At the hybrid DFT (HSE06) level, MoTa [Fd3̄m] (at the lattice parameters of WMo) shows a density of states within about 0.2 eV of the Fermi energy of 0.594 states/eV per atom, a Voigt–Reuss–Hill shear modulus of 76.99 GPa, an E_VRH of 213.0 GPa, an elastic constant C11 of 468.0 GPa, an elastic constant C12 of 223.6 GPa and an elastic constant C44 of 56.00 GPa.
According to OFR2, Ga₂Al₂N₃As [P3m1] (-2.4% strain applied along the [0001] axis) has a density of states within about 0.2 eV of the Fermi energy of 0.089 states/eV per atom, an elastic strain energy of 5.616 meV per atom and a uniaxial stress (tension positive) of -5.295 GPa.
According to mBEEF, Al₂AuSrGe [I4mm] has a density of states within about 0.2 eV of the Fermi energy of 0.251 states/eV per atom.
At the AM05 level, ZnMgCa₂N [P4/mmm] shows a density of states within about 0.2 eV of the Fermi energy of 0.584 states/eV per atom.
According to OFR2, rutile VO₂ [P4₂/mnm] (+2.4% strain applied along the [110] axis) has a density of states within about 0.2 eV of the Fermi energy of 0.488 states/eV per atom, a DOS spin polarization near EF of 99.78 % and a maximum local spin moment of 1.111 μB.
According to DFT (r2SCAN), MgCu4Sn [F-43m] has a density of states within about 0.2 eV of the Fermi energy of 0.140 states/eV per atom.
At the hybrid DFT (HSE06) level, Y2Mn2Ga2Ge [C2/m] shows a density of states within about 0.2 eV of the Fermi energy of 0.419 states/eV per atom.
According to DFT (r2SCAN), Rh₃Co₂Ru₃ [Pmm2] has a density of states within about 0.2 eV of the Fermi energy of 1.044 states/eV per atom, a DOS spin polarization near EF of 4.01 % and a maximum local spin moment of 1.871 μB.